Computed values

Within PBE, the (100) surface of WNbSi$_{4}$ in C2/m (8.0 Å thick film) is found to have a mean distance to the nearest neighbour of 2.566 Å, a distance between the film's outermost nuclei of 6.418 Å and a shortest distance between two atoms of 2.545 Å.
Within HSE06@PBE, the (100) surface of CsBaI3 in Pnma (9.1 Å film) is found to have a computed band gap of 4.62 eV.
The (101) surface of ditungsten boride in I4/mcm (9.1 Å thick film) was studied in PBE, where its surface energy equals 3.35 J/m2.
Within r2SCAN, AlGa$_{3}$In$_{2}$Sb$_{3}$As$_{3}$ in Cm is found to have a formation energy of -0.31 eV/atom.
Within PBEsol, the (010) surface of GeSi$_{2}$N$_{4}$ in P2$_{1}$/m (4.5 Å thick film) is found to have a computed band gap of 0.70 eV.
Within PBEsol, SnFeMn$_{2}$ in Ama2 is found to have a lattice constant a of 4.225 Å, a lattice constant b of 9.309 Å, a lattice constant c of 5.371 Å, a density of 8.943 g/cm³, a mean distance to the nearest neighbour of 2.483 Å and a shortest distance between two atoms of 2.410 Å.
The (001) surface of MoTi$_{2}$Si$_{6}$ in C222 (19.6 Å thick film) was studied in LDA, where its work function equals 4.02 eV.
Within HSE06, a two-dimensional structure of rhombohedral molybdenum disulfide (number of layers: 3) is found to have a computed band gap of 1.54 eV.
SnGeSb$_{2}$Te$_{5}$ in Cm was studied in r2SCAN, where its formation energy equals -0.10 eV/atom.
The (001) surface of karrooite (MgTi2O5) in Cmcm (5.0 Å film) was studied in r2SCAN, where its computed smallest direct gap equals 3.486 eV. In experiments on bulk MgTi2O5 (Cmcm), the band gap is 3.6 eV (298 K).
Within PBE, a neutral H interstitial defect in GaBaLiF$_{6}$ in P312 (simulation box of 27 atoms) (remark: doubtful) is found to have a largest spin moment on one atom of 0.377 μB.
Within r2SCAN+rVV10, the (100) surface of PbMg in Pmma (16.0 Å thick film) (remark: doubtful: the k-mesh, or the interpolation on it, may be too coarse) is found to have a density of states within about 0.2 eV of the Fermi level of 0.362 states/eV per atom.